DFT results

| compound | space group | functional | average volume per atom [A^3/atom] |
|---|---|---|---|
| LuCd2NbO6 | P21/c | DFT-HSE06 | 13 |